First-principles data

crystal; system; functional; directionally averaged hole effective mass (harmonic mean) [m_0]
pyrochlore indium germanate; at 6 GPa; PBEsol+D3(BJ); 1.732